formula & symmetry & experiment & theory & result \\
\hline
BaSrSi & Pnma & - & r2SCAN & electron density of states mass 1.2 m_e; effective density of conduction states at 300 K 3.5e+19 per cm³; distance to the next conduction band 0.15 eV; hole mass 1.9 m_e; hole density of states mass 2.8 m_e; effective density of valence states at 300 K 1.2e+20 per cm³ \\
KPb$_2$BiCl$_8$ & P2/m & - & r2SCAN+rVV10 shifted to the HSE06 gap & refractive index at 589 nm (at 32° from c) 2.00; refractive index at 589 nm (along b) 2.04; refractive index at 589 nm (at 32° from a) 2.06 \\
Cs2Se2S & Cmc21 & - & r2SCAN+rVV10 & calculated band gap 1.2 eV \\
TlRa2BiO6 & I4/m & - & r2SCAN & field gradient Vzz (Tl) 9.76 ×10²¹ V/m²; field gradient's asymmetry (Tl) 0.01; field gradient Vzz (Ra) -7.76 ×10²¹ V/m²; field gradient's asymmetry (Ra) 0.00; field gradient Vzz (Bi) -6.14 ×10²¹ V/m²; field gradient's asymmetry (Bi) 0.00 \\
SrSbO$_2$I & Cmcm & - & r2SCAN & nearest neighbours (Sb–O) 2.11 Å; nearest neighbours (Sr–O) 2.55 Å; nearest neighbours (Sr–I) 3.42 Å \\
Ag$_3$GeCl$_2$F$_6$ & C2/m & - & r2SCAN & mean Bader charge (Ag) 0.85 e; mean Bader charge (Ge) 2.79 e; mean Bader charge (Cl) -0.45 e; mean Bader charge (F) -0.74 e \\
TiTa$_2$O$_6$ & P4$_2$/mnm & - & r2SCAN+U shifted to the HSE06 gap & refractive index at 589 nm (across c) 2.23; refractive index at 589 nm (along c) 2.82 \\
In$_2$S$_3$ (diindium trisulfide) & Cmc2$_1$ & In2S3 (β, I41/amd): band gap 2.0 eV (direct) & GW (G0W0@r2SCAN) & calculated band gap 2.4 eV \\
La$_2$Cr$_3$Si$_4$ & P2$_1$/c & - & r2SCAN & largest spin moment within a sphere 2.98 μB; best other order less best altermagnet -110 meV per magnetic atom \\
Ba$_3$Ca$_2$Mg$_2$Au$_4$ & P$\bar{3}$m1 & - & r2SCAN & colour CIELAB (L*) 87; colour CIELAB (a*) 1; colour CIELAB (b*) 0.00; colour CIELAB (C*) 1 \\
C10H13ClN2O4 & P21 & - & r2SCAN + spin-orbit coupling & valence spin splitting 0.00 meV; conduction spin splitting 0.00 meV \\
C10H16O3 & P21 & - & r2SCAN+rVV10 & energy above hull 114 meV/atom; cohesive energy 4.57 eV/atom; density 1.27 g/cm³ \\
Bi$_2$NiHfO$_6$ & P2$_1$/c & - & r2SCAN+U & hole mass (at 6° from the normal to the bc plane) 1.1 m_e; hole mass (along b) 2.1 m_e; hole mass (at 6° from c) 3.5 m_e \\
BaPb$_3$S$_4$ & Cmmm & - & r2SCAN+rVV10 & nearest neighbours (Pb–S) 2.97 Å; nearest neighbours (Ba–S) 3.08 Å \\
Y$_3$Mg$_2$Pt$_3$ & P6$_3$/mcm & - & r2SCAN & reflectance (450 nm) 37 %; reflectance (550 nm) 59 %; reflectance (633 nm) 60 %; reflectance (650 nm) 61 % \\
Ag3Au & Pmmn & - & r2SCAN & wavelength (dip in reflectance) 410 nm; reflectance (dip in reflectance) 35 % \\